DFT results

| Formula | Space group | System | Method | Remark | Result |
|---|---|---|---|---|---|
| diamond cubic Si | Fd-3m | vacancy of Si next to interstitial Li, charge +1, spin 1, about Cs symmetry, nucleus: Si with 3 Si at 2.35 to 2.36 Å, 3.97 Å from the atom with the most spin | r2SCAN on HSE06 geometries | rough, as it's sensitive to the k-mesh; the isotropic part lacks core polarization | A_iso(²⁹Si) 3.87 MHz; A_dip(²⁹Si) (A∥ = A_iso + 2A_dip) 6.19 MHz |
| (10-10) surface of β-Si3N4 with NH2 and NH coverages of 4.5 and 4.5 nm⁻² | - | surface Si atom (bonded to 3 N, and to O of the adsorbate; 1.8 Å below the adsorbate-free surface's top heavy atom) beside reacted atomic O (turned into H2NO (with NH2 from the slab, on Si)), adsorbate coverage of 0.76 per nm² | HSE06 ΔSCF on r2SCAN+rVV10 geometries | its lab check passed, but had no case like this; other products may be lower | Si 2p3/2 binding energy (referenced to the vacuum level of the adsorbate-free surface, calibrated to one measured line) 105.92 eV; Si 2p3/2 relative binding energy (substrate line set to zero) 0.33 eV |